Calculated properties

* amorphous Ga-Zn oxide (Ga:Zn = 1:2), O atom (bonded to 4 Zn at 1.92 to 2.00 Å), defect-free, quenched sample 2: r2SCAN with semicore states (remark: such values missed their lab check; a learned potential made the glass) ¹⁷O quadrupolar coupling constant C_Q 2.06 MHz
* ScF3(100) at its sixfold site, reaction Sc* + F* + Sn(acac)2(g) → Sc(acac)* + SnF(acac)(g) at a top Sc atom (originally bonded to 6 F), 1.62 nm² cell: rev-vdW-DF2//r2SCAN+rVV10 (remark: not checked against measurements) energy change on ligand uptake -0.99 eV
* a-InGaZnO (In:Ga:Zn = 1:1:2), Zn atom (bonded to 4 O at 1.92 to 2.01 Å), non-defective cell, melt-quench realization 5: r2SCAN with semicore states (remark: such values missed their lab check; a learned potential made the glass) C_Q (e²qQ/h) of ⁶⁷Zn 21.7 MHz
* amorphous indium gallium zinc oxide (In:Ga:Zn = 1:2:1 in atomic ratio) with interstitial hydrogen, average over samples: HISS + transition-state theory with r2SCAN prefactors (remark: a learned potential made the glass; the activation energy is too high, to judge by measurements) defect diffusivity at 100 °C in charge state +1, as log10(D in cm²/s) -19.4, defect diffusivity at 200 °C in charge state +1, as log10(D in cm²/s) -15.6, defect diffusivity at 300 °C in charge state +1, as log10(D in cm²/s) -13.1, defect diffusivity at 400 °C in charge state +1, as log10(D in cm²/s) -11.4
* reduced-density amorphous InGaZnO4 (ρ = 5.24 g cm⁻³), O atom (bonded to 1 In, 1 Ga and 1 Zn at 1.80 to 2.06 Å), non-defective cell, melt-quench realization 4: DFT (r2SCAN) (remark: such values missed their lab check; a learned potential made the glass) ¹⁷O quadrupolar coupling constant C_Q 5.04 MHz, quadrupole asymmetry parameter η 0.31
* RuAl (CsCl prototype), Σ5 (310)[001] symmetric tilt GB, Ta on Ru site, solute coverage of one atom per 0.84 nm²: DFT (r2SCAN) (remark: not checked against measurements) Rice-Wang ΔW_sep per solute, most favorable free-surface site on either side of the fracture (< 0 embrittling) -0.39 eV, work of separation with solute minus that without, per area (solute at the most stable site of either fracture surface) -0.07 J m-2, surface segregation energy from a substitutional site in bulk RuAl, solute at its most stable site on either fracture surface (negative if bound) -1.72 eV
* one Ar atom on free-standing monolayer h-BN with a four-atom hole (one N and its three neighbours) whose 6 rim atoms each carry one H: transition-state theory on RPBE-D3(0) on r2SCAN+rVV10 geometries (remark: not checked against measurements; rough, by a factor of ten or more; no tunnelling) log10 of the crossing frequency in s⁻¹ through a single pore from the gas at 1 bar, 25 °C -23.5, log10 of the crossing frequency in s⁻¹ through a single pore from the gas at 1 bar, 400 °C -7.0
* tetragonal (P42/nmc) ZrO2 co-doped with 3.12 at.% Y and 3.12 at.% V (cation basis), zero external stress, random alloy modelled by one Zr30YVO64 SQS: r2SCAN+rVV10 (remark: not checked against measurements) minimum pseudocubic lattice parameter 5.087 Å, intermediate pseudocubic lattice parameter 5.093 Å, longest pseudocubic lattice constant 5.198 Å
* decomposition of surface-bound MoCl2 to surface-bound MoCl and Cl on Mo(110) with 7.1 coadsorbed N atoms per nm², cell cross-section 1.12 nm^2: RPBE//rev-vdW-DF2 (remark: the saddle has no imaginary mode on a rigid slab; the layer rearranges into a higher form than its reference, and a lower one may exist) ΔE_TS relative to the clean surface (gas-phase reference for both) 0.35 eV
* the gas-phase reaction InMe2(OCH2CF3) → InMe2 + OCH2CF3: a collision-limit estimate on r2SCAN-D4//PBE0-D3(BJ) (remark: not checked against measurements) log10(k∞,max/s⁻¹) at 200 °C -17.9, log10(k∞,max/s⁻¹) at 300 °C -11.2, log10(k∞,max/s⁻¹) at 400 °C -6.6
* CuYAs2 [P4/nmm], at the r2SCAN equilibrium geometry: hybrid DFT (HSE06) Fermi velocity averaged over the Fermi surface 13.5 ×10⁵ m/s
* borophosphosilicate glass with three B and two P to 14 Si (modelled as Si28B6P4O75), reaction P-O + H2 → P-H + H-O of one molecule with one P-O bond, at one 1.57 Å bond picked for a low product, with the attacked P bonded to 4 O, and the leaving O to 1 P and 1 Si at an angle of 163° to the bond: r2SCAN+rVV10 (remark: this method missed its lab check on reaction energies; the glass is a bond-switching model) Δ_rG at 25 °C and gas partial pressures of 1 bar each 0.36 eV, Δ_rG at 400 °C and gas partial pressures of 1 bar each 0.86 eV, Δ_rG at 900 °C and gas partial pressures of 1 bar each 1.53 eV
* diamond-cubic Ge [Fd-3m], Ti on Ge's site, net spin 0 μB at charge 0 and 1 μB at charge -1: DFT (r2SCAN) generalised configuration coordinate offset ΔQ between the 0 and -1 charge states 0.95 amu^½ Å, maximum ionic displacement between the 0 and -1 charge states 0.02 Å
* Si dangling bond (backed by three O) with added OH near the interface of SiO2 on the polar faces of 4H-SiC, 4.6 Å into a-SiO2 from interface 1, SiO2/4H-SiC(0001) (Si face): HISS (remark: one site in one model; the site was built around H, so may be tight; a lower structure may be missing; not checked against measurements) E_b (positive if bound) relative to an isolated OH radical at fixed charge 0 5.99 eV, binding energy (positive if bound) relative to a free OH radical (Fermi level at the VBM of 4H-SiC) 3.58 eV, binding energy (positive if bound) relative to a free OH radical (Fermi level at mid-gap of 4H-SiC) 5.41 eV, binding energy (positive if bound) relative to a free OH radical (Fermi level at the CBM of 4H-SiC) 5.94 eV
* amorphous In-Ga-Zn oxide (In:Ga:Zn = 4:1:1), O atom (bonded to 3 In and 1 Zn; 3.65 Å from the defect) at an O vacancy (charge 0; the missing O was bonded to 1 In, 1 Ga and 2 Zn; nearest metals Ga at 1.6 Å, In at 1.7 Å, Zn at 2.4 Å, Zn at 2.5 Å and Zn at 3.5 Å): DFT (r2SCAN) (remark: not checked against measurements; a learned potential made the glass; with the core hole its sign may differ) initial-state ΔBE(O 1s) vs. the O mean in the defect-free film -0.17 eV, initial-state oxygen 1s core-electron binding energy minus that of the same atom without the defect -0.02 eV
* zincblende SiGe, defect pair of a vacant Si site and interstitial H, an ordered alloy, charge 0, spin 1/2, about Cs symmetry, nucleus: H with 1 Ge at 1.54 Å, part of the defect, 2.82 Å from the atom with the most spin: r2SCAN on HSE06 geometries ¹H Fermi contact coupling 1.14 MHz, ¹H anisotropic hyperfine constant b (A∥ = a + 2b) 2.86 MHz, ∫(ρ↑ − ρ↓) dV over the atom's Voronoi cell 0.037 electrons